[PBE] UZr2Nb2 in R-3m: magnetic moment = 0.0 μB/atom